DFT results

r2SCAN predicts that amorphous gallium zinc oxide (2:1 Ga:Zn) with one O replaced by N (charge -1, as a nitride ion, with N bonded to Ga at 1.83 Å, Zn at 1.89 Å, Ga at 1.90 Å) (remark: a learned potential made the glass) has a largest harmonic vibrational wavenumber with only the defect atoms free to move of 792 cm-1 and a net charge on that N (Bader partitioning) of -1.57 e.
r2SCAN predicts that fluorine interstitial (F_i) in amorphous In-Ga oxide with In:Ga = 3:1 (charge -1, as a fluoride ion, with F bonded to In at 2.06 Å, In at 2.17 Å) (remark: a learned potential made the glass) has a largest harmonic vibrational wavenumber with only the defect atoms free to move of 426 cm-1 and a net charge on that F (Bader partitioning) of -0.77 e.
r2SCAN gives amorphous indium zinc oxide (1:2 In:Zn) with one O replaced by Cl (charge +1, as a chloride ion, with Cl bonded to Zn at 2.33 Å, Zn at 2.55 Å, In at 2.63 Å) (remark: a learned potential made the glass) a largest harmonic vibrational wavenumber with only the defect atoms free to move of 264 cm-1 and a net charge on that Cl (Bader partitioning) of -0.66 e.
r2SCAN predicts that Cl on O's site in amorphous In-Ga-Zn oxide (In:Ga:Zn = 1:3:2) (charge +1, as a chloride ion, with Cl bonded to Ga at 2.27 Å, In at 2.60 Å, In at 2.87 Å) (remark: a learned potential made the glass) has a largest harmonic vibrational wavenumber with only the defect atoms free to move of 336 cm-1 and a net charge on that Cl (Bader partitioning) of -0.62 e.
r2SCAN gives interstitial O in amorphous In-Ga-Zn-O with an In:Ga:Zn atomic ratio of 1:4:1 (charge -2, as an oxide ion, with O bonded to Ga at 1.91 Å, Ga at 1.92 Å, Zn at 2.04 Å, Ga at 2.08 Å) (remark: a learned potential made the glass) a largest harmonic vibrational wavenumber with only the defect atoms free to move of 641 cm-1 and a net charge on that O (Bader partitioning) of -1.35 e.
r2SCAN gives interstitial Cl in non-crystalline Ga$_{2}$O$_{3}$ (charge -1, as a chloride ion, with Cl bonded to Ga at 2.63 Å) (remark: a learned potential made the glass) a largest harmonic vibrational wavenumber with only the defect atoms free to move of 228 cm-1 and a net charge on that Cl (Bader partitioning) of -0.72 e.
r2SCAN gives interstitial O in loosely packed, low-density amorphous InGaZnO$_{4}$ (5.53 g/cm³) (charge -2, as an oxide ion, with O bonded to Ga at 1.91 Å, Zn at 2.13 Å, In at 2.21 Å, In at 2.23 Å) (remark: a learned potential made the glass) a largest harmonic vibrational wavenumber with only the defect atoms free to move of 573 cm-1 and a net charge on that O (Bader partitioning) of -1.32 e.
r2SCAN gives interstitial O in amorphous In-Ga-Zn oxide (In:Ga:Zn = 1:3:6) (charge -2, as an oxide ion, with O bonded to Zn at 1.87 Å, Zn at 1.89 Å, Zn at 1.96 Å) (remark: a learned potential made the glass) a largest harmonic vibrational wavenumber with only the defect atoms free to move of 568 cm-1 and a net charge on that O (Bader partitioning) of -1.25 e.